compound; space group; case; theory; remark; result
H_i in a-In-Si-O (In:Si = 14:1); -; per-site values, averaged; r2SCAN; "a learned potential made the glass; not checked against measurements"; E_m,min for one proton hop to another O, q = +1 0.59 eV
non-crystalline InGaZnO4 carrying 6.9 OH per nm² of surface; -; "surface Ga atom (bonded to 3 O, and to N of the adsorbate; 1.3 Å below the adsorbate-free surface's top heavy atom) beside the adsorbed product of the step O-Sn(iPr)(NMe2)2* + H2O → O-Sn(iPr)(NMe2)(OH)* + HNMe2 (earlier: Sn(iPr)(NMe2)3 binds at O-H and loses NMe2 as HNMe2), adsorbate coverage of 0.86 per nm²"; HSE06 ΔSCF on r2SCAN+rVV10 geometries; "its lab check passed, but had no case like this; one small patch, and a learned potential made the glass; the surface is metastable, as it has a lower form; its calibration, in a metal, may not carry over; the product may have lower forms"; Ga 2p3/2 binding energy (referenced to the vacuum level of the adsorbate-free surface, calibrated to one measured line) 1122.28 eV
cubic zirconium monocarbide (ZrC); Fm-3m; vacancy-assisted Sb migration, substituting for Zr, as a complex with a vacant Zr site; r2SCAN; "not checked against measurements; a lower path may be missing; activation energies built on it missed their lab check"; "activation energy for migration in three dimensions 5.14 eV; peak energy of the highest impurity–vacancy exchange step, measured from the most strongly bound impurity–vacancy pair 3.12 eV"
hexagonal silicon carbide (SiC); P6_3mc; PKA on the Si sublattice, 4H, one of the inequivalent sites, 4 bonds to C, 192-atom cell, T = 0 K, recoil ~3° off [000-1], 68° off the vector to a bonded neighbor, impact parameter b = 0.2 Å for C lying 3.1 Å ahead; r2SCAN molecular dynamics; -; "highest kinetic energy reached by any atom except the primary knock-on atom after a recoil of 35.7 eV 10.1 eV; highest kinetic energy reached by any atom except the primary knock-on atom after a recoil of 39.1 eV 11.9 eV; highest kinetic energy reached by any atom except the primary knock-on atom after a recoil of 42.8 eV 13.6 eV; highest kinetic energy reached by any atom except the primary knock-on atom after a recoil of 51.4 eV 18.3 eV; highest kinetic energy reached by any atom except the primary knock-on atom after a recoil of 61.6 eV 24.3 eV; highest kinetic energy reached by any atom except the primary knock-on atom after a recoil of 74 eV 31.9 eV"
amorphous indium gallium zinc oxide with an atomic ratio of In:Ga:Zn = 3:2:1; -; "nearest metal to an H on metal at an O vacancy holding one H (charge -1; with two electrons trapped on metals)"; r2SCAN ΔSCF; "not checked against measurements; a learned potential made the glass; without the cell's charged background, about 0.2 eV higher per unit of positive charge; most sites may ionize in a larger cell; some sites include a lasting rearrangement of the glass; most sites are probably less stable than at charge +1"; "lower end of the range of In 3d binding-energy shifts ΔE_b at 12 In sites (zero at the In mean of the film without defects) -0.37 eV; In 3d BE shift vs. the defect-free film's In mean (highest of 12 sites occupied by In) 0.55 eV; In 3d core-level shift (CLS) from the mean In 3d binding energy of the defect-free film, averaged over the 9 sites with 4 O and 1 H nearest neighbours -0.07 eV; In 3d core-level shift (CLS) from the mean In 3d binding energy of the defect-free film, averaged over the 3 sites with 5 O and 1 H nearest neighbours -0.28 eV; average Zn 2p binding energy shift for 4 sites occupied by Zn, with respect to the Zn average in the defect-free film -0.01 eV; lower end of the range of Zn 2p binding-energy shifts ΔE_b at 4 Zn sites (zero at the Zn mean of the film without defects) -0.39 eV"
a single Rh adatom at an A step (with a square microfacet) of Os(0001); -; -; r2SCAN+rVV10; this method missed its lab check on barriers; "migration barrier on the upper terrace, by hopping 0.590 eV; hopping activation energy along the base of the step 1.161 eV; downhill hopping barrier across the step, from the upper edge 0.742 eV; ΔE_ES for the hopping mechanism, E_TS(descent) − E_TS(terrace) -0.059 eV; energy barrier for an adatom at the upper step edge to descend by exchange with a step-edge atom 1.244 eV; ESB for descent by exchange (descent transition state relative to terrace transition state) 0.442 eV"
clean (110) surface of molybdenum; -; "band of the bend of CH bonded to two C and O (the higher in wavenumber of 2 such; one mode per cell) at the reacting site after the step AlMe2(OiPr) → AlMe(OiPr)* + Me*, cell area 1.1 nm²"; PBEsol; "not checked against measurements; the product may have lower forms"; infrared band strength per cell for out-of-plane polarisation 3.7 km/mol
aluminum antimonide (AlSb); -; C_Al, q = -1, defect density 1×10²⁰ cm⁻³, RTA at 300 K, without phonon-carrier scattering; r2SCAN + T-matrix and Boltzmann transport; "this method missed its lab check on dopants that give free carriers; the defect's scattering is probably a little low"; "50% accumulation frequency of the lattice thermal conductivity 1.5 THz; MFP at the 50% point of the phonon thermal conductivity accumulation function 180 nm"
cubic elemental silver (Ag); Fm-3m; Pd solute atom at an Ag lattice site, coherent TB on (111),; r2SCAN (VASP); this method missed its lab check; Δγ per 1% of sites (dilute random solution estimate) 0.4 mJ/m²
ZnO; -; technetium substituting for zinc, charge +2, spin 1/2, about Cs symmetry, nucleus: O with 3 Zn at 2.02 Å and 1 Tc at 2.09 Å, 2.09 Å from the atom with the most spin; PBEsol on HSE06 geometries; the ground state is unsure; "C_Q(¹⁷O) -1.75 MHz; net unpaired spin inside the atomic Voronoi polyhedron 0.043 electrons"
clean (111) surface of iridium; -; band of the antisymmetric Ir-N stretch of NH2 bonded to two Ir (2 modes per cell) at the reacting site after the step N2H4 → NH2* + NH2* (N2H4 dissociates at its N-N bond), cell area 1.0 nm²; r2SCAN+rVV10; "such values missed their lab check in r2SCAN+rVV10; the product may have lower forms"; "ν̃_harm of the band's lowest-wavenumber component 386 1/cm; highest harmonic frequency in the band 398 1/cm"
fluorinated α-Al2O3(0001), θ(F) = 10.2 nm⁻²; -; "top Al atom (originally bonded to 3 F and 3 O) carrying 2 dmae (the surface has 2 F fewer; dmae = 2-dimethylaminoethoxide), 1.37 nm² cell of a rebuilt version of the surface"; r2SCAN+rVV10; the surface has many rebuilt forms, and lower ones may exist; "Bader partial charge on the aluminum atom 2.61 e; total Bader charge of the ligands -1.63 e; outward relaxation of the Al atom 0.01 Å; minimum bond length of the Al atom to the surface 1.80 Å; number of bonds anchoring the aluminum atom to the surface that remain 4"
Zr(NMe2)4 adsorbed on bare α-quartz SiO2(0001), closed by siloxane bridges; -; adsorbed as the whole molecule, 0.70 per square nanometre; r2SCAN+rVV10; not checked against measurements; E_slab+ads − E_slab − E_ads,free -0.63 eV
Pt(CH3)2(CO)2* → Pt(CH2)(CH3)(CO)2* + H* on Si-terminated PtSi(011) (b < a < c) with 17.7 Pt nm⁻² preadsorbed; -; surface cell area 1.58 nm²; optB88-vdW//rev-vdW-DF2; "the same calculation in rev-vdW-DF2 missed its lab check on clean surfaces' barriers; the surface itself rearranges; only an estimate, as no saddle converged"; TS energy vs. gas-phase reactant -1.80 eV
Pca2₁ Hf0.5Zr0.5O2 with Al on 12.5% and Mo on 6.25% of the cation sites; -; zero stress, one Hf13Zr13Al4Mo2O64 SQS supercell, coherent switching, oxygen moving across the cation planes, Pbcm pathway; HSE06 on r2SCAN+rVV10 geometries; not checked against measurements; ferroelectric switching barrier 197.9 meV per formula unit
Ni at the Σ3 (112) symmetric tilt boundary with a [1-10] tilt axis in fcc rhodium; -; segregant areal density 1.41 nm^-2; PBEsol; the same calculation in r2SCAN missed its lab check; E_seg at the most stable site (reference: most stable site in bulk Rh, negative = bound) -0.18 eV
clean InN(0001)-(2×2) surface with In adatoms; -; neutral B atom on In's site, 1.30 nm² surface cell; RPBE//r2SCAN+rVV10; "r2SCAN+rVV10 missed its lab check; includes a rearrangement of the surface"; "layer-5-to-adatom-position segregation energy, negative if favored 0.71 eV; segregation energy from the fifth atomic layer to a top-layer site that bears an adatom (negative if favourable) -1.73 eV"
ordered Hf0.5Zr0.5O2; Pc; N_O, on the O sublattice with 1 Hf and 2 Zr neighbours, average bond length 2.11 Å, total magnetization 0 μB for q = +3 and 1 μB for q = +2, in a metastable structure at q = +2; HSE06; it has rearranged away from the named sites; "(3+/2+) defect level above the top of the valence band 1.75 eV; (3+/2+) defect level below the bottom of the conduction band 3.87 eV"
monolayer WSe2; -; etch step Cl2(g) → Cl (held as an anion, near the surface but with no covalent bond to it) + Cl (on 1 Se) (Cl2 breaking its Cl-Cl bond), 1.51 nm² cell; r2SCAN+rVV10; charges from the smooth valence density; "Σq_Bader (gas-derived atoms, TS) -0.83 e; net charge of the gas-derived atoms from Bader analysis of the adsorbed product state -0.89 e"
carbon at an interstitial site near the interface of nitrided SiO2 with the polar basal faces of 4H-SiC; -; 0.6 Å into the amorphous SiO2 from interface 2, the C face, (000-1), of 4H-SiC against nitrided SiO2, bonded to 1 N + 1 O + 1 Si at charge +2, bonded to 1 N + 1 O + 2 Si at charge -2; r2SCAN; "one site in one model; shallow levels aren't counted; includes a wider rearrangement of the stack"; "q(E_F = E_VBM), 4H-SiC 0.00 e; q(E_F = E_C), 4H-SiC -1 e"
aqueous complex formation ([Sr(H2O)9]^2+ + C4H4O6^2- = [Sr(C4H4O6)(H2O)6] + 3 H2O); -; ligand, in any protonation state: L-tartrate; ωB97M-V/SMD//B3LYP-D4 with no outer waters; "this method missed its lab check; the method's mean absolute error on like measurements is 9.3 log units"; "lg K for complex formation at 25 °C 5.2; ΔG°_rxn(25 °C) -29.9 kJ/mol"
isolated HfO2(111) slab of 5 cation planes constructed from the rhombohedral R3 phase; -; indexed on a 5.1 × 5.1 × 5.1 Å cell, with 2 × (O replaced by NH) on each face per 44 Å² cell, faces named by its polarization as cut; r2SCAN+rVV10; "not checked against measurements; the film left that phase as it relaxed, and what it became depends on the search; sensitive to the arrangement of H; the k-mesh can miss a band edge"; "ionisation energy of the positively polarised face 5.57 eV; IP on the negative side of the polarization 5.58 eV; E_ea (positively polarised face) 1.53 eV; electron affinity of the negative polar surface 1.53 eV; calculated E_g (counting any surface states) 4.04 eV"
hexagonal lanthanum(III) oxide; -; Ni_La, total magnetic moment 1 μB for q = -2 and 0 μB for q = -3; r2SCAN; "it has rearranged away from the named sites; the carrier changes its orbital on the way; the host also self-traps holes; from an extrapolated curve; such barriers missed their lab check, and real ones can be far lower"; height of the crossing point above the initial-state minimum in the configuration coordinate diagram, hole capture at q = -3 1.04 eV
amorphous In-Zn mixed oxide with a molar In-to-Zn ratio of 1:2; -; "O atom (bonded to 2 In and 2 Zn; 2.88 Å from the defect) at an O vacancy holding one H (charge +1; as H on metal; the missing O was bonded to 3 Zn; nearest metals Zn at 1.7 Å, Zn at 1.8 Å, Zn at 2.7 Å, Zn at 2.9 Å and Zn at 3.2 Å)"; r2SCAN; "such values missed their lab check; a learned potential made the glass"; "nuclear quadrupole coupling constant C_Q of ¹⁷O 5.28 MHz; quadrupole asymmetry parameter η 0.69"